DFT results

formula & space group & functional & electronic dielectric constant \\
\hline
Li2P2S6 & C2/m & r²SCAN & 4.89 \\